B$_{13.3}$Y$_{11.7}$Si$_{7.4}$Al$_{6.7}$O$_{57.8}$N$_{3}$ glass was studied in r2SCAN+rVV10 (remark: a learned potential made the glass), where its ρ equals 3.519 g/cm³, its elastic modulus equals 92.6 GPa, its average cation coordination number equals 4.60, its mean bond length equals 1.913 Å and its E$_{form}$ equals -3.07 eV atom⁻¹. Hf-Sc-Al-O glass (cation ratio Hf:Sc:Al = 68:22:10) was studied in r2SCAN+rVV10 (remark: a learned potential made the glass), where its ρ equals 7.883 g/cm³, its elastic modulus equals 154 GPa, its average cation coordination number equals 6.17, its mean bond length equals 2.086 Å and its E$_{form}$ equals -3.70 eV atom⁻¹. non-crystalline cobalt-iron-tantalum-boron (45 at.% Co, 29 at.% Fe, 5 at.% Ta and 21 at.% B) was studied in r2SCAN (remark: a learned potential made the glass), where its ρ equals 8.677 g/cm³, its ⟨CN⟩ equals 12.2, its mean bond length equals 2.453 Å and its E$_{form}$ equals -0.00916 eV atom⁻¹. Within r2SCAN+rVV10, gallium(III) oxide glass (remark: a learned potential made the glass) is found to have a ρ of 5.257 g/cm³, an elastic modulus of 115 GPa, an average cation coordination number of 4.60, a mean bond length of 1.892 Å and an E$_{form}$ of -2.00 eV atom⁻¹. Within r2SCAN, amorphous W61B39 (remark: a learned potential made the glass) is found to have a ρ of 15.79 g/cm³, a ⟨CN⟩ of 11.3, a mean bond length of 2.586 Å and an E$_{form}$ of 0.0261 eV atom⁻¹. Si$_{33.2}$Ti$_{3.7}$O$_{41.6}$N$_{21.5}$ glass was studied in a learned potential, where its ρ equals 2.649 g/cm³, its number of atoms per unit volume equals 76.83 atoms/nm³ and its average cation coordination number equals 4.06. amorphous Hf73Lu16Si11 oxide was studied in r2SCAN+rVV10 (remark: a learned potential made the glass), where its ρ equals 8.438 g/cm³, its elastic modulus equals 125 GPa, its average cation coordination number equals 6.06, its mean bond length equals 2.093 Å and its E$_{form}$ equals -3.64 eV atom⁻¹. Within r2SCAN+rVV10, Si$_{28.4}$Al$_{8.5}$O$_{50.5}$N$_{12.6}$ glass (remark: a learned potential made the glass) is found to have a ρ of 2.576 g/cm³, an elastic modulus of 110 GPa, an average cation coordination number of 4.06, a mean bond length of 1.686 Å and an E$_{form}$ of -2.55 eV atom⁻¹. amorphous Ge21.5As14S64.5 was studied in a learned potential, where its ρ equals 2.618 g/cm³, its number of atoms per unit volume equals 33.70 atoms/nm³ and its ⟨r⟩ equals 2.575. Si-Al-O glass (cation ratio Si:Al = 56:44) was studied in r2SCAN+rVV10 (remark: a learned potential made the glass), where its ρ equals 2.533 g/cm³, its elastic modulus equals 86.5 GPa, its average cation coordination number equals 4.12, its mean bond length equals 1.696 Å and its E$_{form}$ equals -3.02 eV atom⁻¹. Within r2SCAN+rVV10, amorphous Al46Si29Ca25 oxide (remark: a learned potential made the glass) is found to have a ρ of 2.848 g/cm³, an elastic modulus of 94.9 GPa, an average cation coordination number of 4.70, a mean bond length of 1.952 Å and an E$_{form}$ of -3.22 eV atom⁻¹. Ta-Ti-Bi-O glass (cation ratio Ta:Ti:Bi = 50:30:20) was studied in r2SCAN+rVV10 (remark: a learned potential made the glass), where its ρ equals 7.154 g/cm³, its elastic modulus equals 92.5 GPa, its average cation coordination number equals 5.76, its mean bond length equals 2.047 Å and its E$_{form}$ equals -2.85 eV atom⁻¹. Within r2SCAN+rVV10, Zr-Bi-Ti-O glass (cation ratio Zr:Bi:Ti = 50:36:14) (remark: a learned potential made the glass) is found to have a ρ of 6.589 g/cm³, an elastic modulus of 93.8 GPa, an average cation coordination number of 5.92, a mean bond length of 2.160 Å and an E$_{form}$ of -2.86 eV atom⁻¹. Within r2SCAN+rVV10, As$_{4}$TeSe$_{5}$ glass (remark: a learned potential made the glass) is found to have a ρ of 4.614 g/cm³, an elastic modulus of 16.5 GPa, a ⟨CN⟩ of 2.41, a mean bond length of 2.466 Å and an E$_{form}$ of -0.00870 eV atom⁻¹. Within r2SCAN+rVV10, Hf$_{25}$Lu$_{16}$O$_{29.5}$N$_{29.5}$ glass (remark: a learned potential made the glass) is found to have a ρ of 9.970 g/cm³, an elastic modulus of 152 GPa, an average cation coordination number of 5.75, a mean bond length of 2.188 Å and an E$_{form}$ of -2.70 eV atom⁻¹. Within r2SCAN+rVV10, Hf-Ti-La-Ba-O glass (cation ratio Hf:Ti:La:Ba = 48:22:20:10) (remark: a learned potential made the glass) is found to have a ρ of 7.024 g/cm³, an elastic modulus of 100 GPa, an average cation coordination number of 6.35, a mean bond length of 2.241 Å and an E$_{form}$ of -3.64 eV atom⁻¹. Within r2SCAN+rVV10, Si-B-Al-O glass (cation ratio Si:B:Al = 40:36:24) (remark: a learned potential made the glass) is found to have a ρ of 2.221 g/cm³, an elastic modulus of 57.8 GPa, an average cation coordination number of 3.71, a mean bond length of 1.589 Å and an E$_{form}$ of -2.84 eV atom⁻¹. Within r2SCAN+rVV10, germanium-tellurium-sulfur glass (19 at.% Ge, 47 at.% Te and 34 at.% S) (remark: a learned potential made the glass) is found to have a ρ of 4.407 g/cm³, an elastic modulus of 18.2 GPa, a ⟨CN⟩ of 2.42, a mean bond length of 2.471 Å and an E$_{form}$ of -0.0869 eV atom⁻¹. Within a learned potential, Si-Y-O glass (cation ratio Si:Y = 64:36) is found to have a ρ of 3.290 g/cm³, a number of atoms per unit volume of 70.62 atoms/nm³ and an average cation coordination number of 4.884. Within r2SCAN, amorphous Mo60Nb40 (remark: a learned potential made the glass) is found to have a ρ of 9.220 g/cm³, a ⟨CN⟩ of 13.0, a mean bond length of 2.943 Å and an E$_{form}$ of 0.250 eV atom⁻¹. amorphous Ge50Sb15Sn5Te30 was studied in r2SCAN+rVV10 (remark: a learned potential made the glass), where its ρ equals 5.638 g/cm³, its elastic modulus equals 40.5 GPa, its ⟨CN⟩ equals 3.36, its mean bond length equals 2.674 Å and its E$_{form}$ equals 0.0901 eV atom⁻¹. Within a learned potential, germanium-arsenic-sulfur glass (19 at.% Ge, 31 at.% As and 50 at.% S) is found to have a ρ of 3.175 g/cm³, a number of atoms per unit volume of 36.04 atoms/nm³ and a ⟨r⟩ of 2.691. Al-doped TiO$_{2}$ glass (12 cation % Al) was studied in r2SCAN+rVV10 (remark: a learned potential made the glass), where its ρ equals 3.825 g/cm³, its elastic modulus equals 121 GPa, its average cation coordination number equals 5.51, its mean bond length equals 1.931 Å and its E$_{form}$ equals -3.28 eV atom⁻¹. Within r2SCAN, non-crystalline cobalt-iron-tungsten-boron (30 at.% Co, 30 at.% Fe, 5 at.% W and 35 at.% B) (remark: a learned potential made the glass) is found to have a ρ of 8.400 g/cm³, a ⟨CN⟩ of 11.8, a mean bond length of 2.369 Å and an E$_{form}$ of -0.0282 eV atom⁻¹.